{"compound": "alpha-quartz SiO2", "space_group": "P3221", "system": "B on Si's site next to C on O's site, charge -1, spin 1, about C1 symmetry, nucleus: O with 1 B at 1.47 Å and 1 Si at 1.57 Å, 2.5 Å from the atom with the most spin", "method": "r2SCAN on HSE06 geometries", "remark": "in a test radical the isotropic part was over 25% off the all-electron value", "¹⁷O A_iso [MHz]": -10.3, "A_dip(¹⁷O) (A∥ = A_iso + 2A_dip) [MHz]": -2.32}